{"formula": "CdHgZnS3", "sg": "P3m1", "case": "(0001)-plane biaxial strain: -2%", "xc": "PBE", "strain energy [meV per atom]": 6.366, "average in-plane stress (tensile positive) [GPa]": -1.988}
{"formula": "monoclinic NaOH", "sg": "P21/m", "case": "-1% uniaxial deformation along [100]", "xc": "GW (G0W0 from PBE)", "computed band gap [eV]": 5.7}
{"formula": "B2 LaIn", "xc": "r2SCAN+rVV10", "atomic volume [Å³ per atom]": 31}
{"formula": "Pt8Bi2Te", "sg": "P4/mmm", "xc": "SevenNet-0 (machine-learned potential)", "atomic volume [Å³ per atom]": 19}